## Sn3Nb10Ta2As (Pmmm)
hybrid DFT (HSE06) results
density of electronic states g(E) within roughly 0.4 eV on either side of the Fermi level: 0.749 states/eV per atom

## Ga6AuCa (P4/mmm), Li_Au, substitution level 1/4
DFT (PBEsol) results
density of electronic states g(E) within roughly 0.4 eV on either side of the Fermi level: 0.285 states/eV per atom

## Pt7Ge (Fm-3m), neutral v_Pt (next to 12 Pt), 32 atoms per supercell
rev-vdW-DF2 results
density of electronic states g(E) within roughly 0.4 eV on either side of the Fermi level: 0.995 states/eV per atom

## Pd3Au (I4/mmm)
r2SCAN+SOC results
density of electronic states g(E) within roughly 0.4 eV on either side of the Fermi level: 1.358 states/eV per atom

## Sn2Si5 (P1), Al_Si (site 10 of 10), substitution level 1/20
DFT (PBEsol) results
density of electronic states g(E) within roughly 0.4 eV on either side of the Fermi level: 0.127 states/eV per atom

## Si2CGe (Pmc21), neutral Ge_Si (site 3 of 4), 32 atoms per supercell
hybrid DFT (HSE06) results
density of electronic states g(E) within roughly 0.4 eV on either side of the Fermi level: 0.042 states/eV per atom

## Zr5Te6 (P-3m1), La substituting for Zr (site 1 of 4), 1 in 15
DFT (r2SCAN) results
density of electronic states g(E) within roughly 0.4 eV on either side of the Fermi level: 0.618 states/eV per atom

## CaPd3Au (Imma), neutral Au interstitial, 30-atom cell
DFT (r2SCAN) results
density of electronic states g(E) within roughly 0.4 eV on either side of the Fermi level: 0.514 states/eV per atom

## AlGaRhRuTa2 (Amm2)
DFT (PBEsol) results
remark: doubtful: it relaxed to a cell whose proportions differ from the given one's by over 8%
density of electronic states g(E) within roughly 0.4 eV on either side of the Fermi level: 0.449 states/eV per atom
isotropic shear modulus μ (Hill approximation): 69.08 GPa
VRH Young's modulus: 187.5 GPa
E_mix (ref. Ta2Rh2GaAl and Ta2Ru2GaAl, both P-6m2): -14.15 meV/atom
Poisson's ratio ν_H in the Hill approximation: 0.357
longitudinal sound velocity v_l (polycrystalline): 5.025 km/s

## Zr2Nb2CN (P4mm), Hf substituting for Zr (next to 1 N), 5.56% Hf
r2SCAN+SOC results
density of electronic states g(E) within roughly 0.4 eV on either side of the Fermi level: 0.628 states/eV per atom

## InPdCa2 (P4/mmm), neutral Ca_Pd, 32 atoms per supercell
HSEsol results
density of electronic states g(E) within roughly 0.4 eV on either side of the Fermi level: 0.469 states/eV per atom

## VNi2Al (Fm-3m), Sn substituting for Al, 1 in 8
hybrid DFT (HSE06) results
density of electronic states g(E) within roughly 0.4 eV on either side of the Fermi level: 0.487 states/eV per atom

## PtIr (P4/nmm), Rh_Ir, substitution level 1/16
MS-B86bl results
remark: doubtful: the average over energy may be far from the value at the Fermi level itself, and can even change the other way
density of electronic states g(E) within roughly 0.4 eV on either side of the Fermi level: 1.138 states/eV per atom

## Ta3ZnC2 (P63/mmc), N substituting for C, 1 in 16
hybrid DFT (HSE06) results
density of electronic states g(E) within roughly 0.4 eV on either side of the Fermi level: 0.320 states/eV per atom

## Sc2Ir2O7 (Fd-3m), Bi substituting for Ir, 1 in 8
r2SCAN-L results
density of electronic states g(E) within roughly 0.4 eV on either side of the Fermi level: 0.390 states/eV per atom

## V3S4 (P63/m), O_S (6-fold site), substitution level 1/16
rev-vdW-DF2 results
density of electronic states g(E) within roughly 0.4 eV on either side of the Fermi level: 0.598 states/eV per atom

## Rh4TiHf3Si4 (Pm)
DFT (PBEsol) results
density of electronic states g(E) within roughly 0.4 eV on either side of the Fermi level: 0.642 states/eV per atom
isotropic shear modulus μ (Hill approximation): 104.6 GPa
VRH Young's modulus: 267.9 GPa
highest phonon frequency at q = 0 for the cell used in the calculation: 401.5 cm⁻¹
E_mix (ref. TiRhSi and HfRhSi, both Pnma): 3.66 meV/atom
Poisson's ratio ν_H in the Hill approximation: 0.281

## MnFe8Si15 (I4mm)
PBEsol+SOC results
density of electronic states g(E) within roughly 0.4 eV on either side of the Fermi level: 0.407 states/eV per atom
largest local magnetic moment (spin contribution): 3.108 μ_B
maximum absolute local orbital moment: 0.015 μ_B

## Pt2Sn2VSe10 (P-3m1), neutral native vanadium interstitial, 45 atoms per supercell
r2SCAN+D3(BJ) results
density of electronic states g(E) within roughly 0.4 eV on either side of the Fermi level: 0.329 states/eV per atom
electron spin polarization in an energy window around E_F: 51.26 %
total spin moment m_s of the cell: 7.239 μ_B
largest local magnetic moment (spin contribution): 2.051 μ_B

## Pd8Pt4Ba (C2/m), neutral Ar_i, 26 atoms per supercell
r2SCAN+SOC results
density of electronic states g(E) within roughly 0.4 eV on either side of the Fermi level: 1.033 states/eV per atom

## Sn2Ge5 (P1), neutral v_Sn (site 2 of 4), 28 atoms per supercell
DFT (r2SCAN) results
density of electronic states g(E) within roughly 0.4 eV on either side of the Fermi level: 0.244 states/eV per atom

## SnAg5Se6 (C2/m), neutral Se_Ag (site 2 of 3), 36 atoms per supercell
hybrid DFT (HSE06) results
density of electronic states g(E) within roughly 0.4 eV on either side of the Fermi level: 0.290 states/eV per atom

## Co7Rh3 (Cm), Pt_Rh (next to 10 Co and 2 Rh), substitution level 1/9
DFT (PBEsol) results
remark: doubtful: it relaxed to a cell whose proportions differ from the given one's by over 8%
density of electronic states g(E) within roughly 0.4 eV on either side of the Fermi level: 1.145 states/eV per atom
electron spin polarization in an energy window around E_F: -19.20 %
total spin moment m_s of the cell: 40.18 μ_B
largest local magnetic moment (spin contribution): 1.807 μ_B

## AlCu6Ag5 (Cm)
BEEF-vdW results
remark: doubtful
density of electronic states g(E) within roughly 0.4 eV on either side of the Fermi level: 0.270 states/eV per atom

## SnFeOsZr (P-43m)
AM05 results
density of electronic states g(E) within roughly 0.4 eV on either side of the Fermi level: 0.390 states/eV per atom

## ThSi2-type YSi2 (I41/amd)
WC results
density of electronic states g(E) within roughly 0.4 eV on either side of the Fermi level: 0.411 states/eV per atom

## GdTe3, atomically thin sheet
DFT (PBEsol) results
density of electronic states g(E) within roughly 0.4 eV on either side of the Fermi level: 0.334 states/eV per atom
largest local magnetic moment (spin contribution): 6.970 μ_B

## AlNb2Zr (P4/mmm), In_Al, substitution level 1/8
TASK results
density of electronic states g(E) within roughly 0.4 eV on either side of the Fermi level: 0.834 states/eV per atom

## InGeGaTe3 (P3m1), Si_Ga, substitution level 1/4
hybrid DFT (HSE06) results
remark: doubtful
density of electronic states g(E) within roughly 0.4 eV on either side of the Fermi level: 0.286 states/eV per atom

## AlZn (P4/nmm), neutral O_i, 32 atoms per supercell
hybrid DFT (HSE06) results
remark: doubtful
density of electronic states g(E) within roughly 0.4 eV on either side of the Fermi level: 0.284 states/eV per atom

## Cu2Fe2La3Si4 (Immm), neutral v_Fe, 33 atoms per supercell
GAM results
density of electronic states g(E) within roughly 0.4 eV on either side of the Fermi level: 0.779 states/eV per atom

## In2Sr8P (P-1), neutral v_Sr (8-fold site), 33 atoms per supercell
r2SCAN+SOC results
density of electronic states g(E) within roughly 0.4 eV on either side of the Fermi level: 0.799 states/eV per atom